Simulation summary

## zinc blende aluminum phosphide(110) slab (F-43m, #216), 11.7 Å film
TPSS results
calculated energy band gap: 1.37 eV
experimental value: bulk AlP (zincblende, F-43m): band gap = 2.41 eV (300 K, indirect)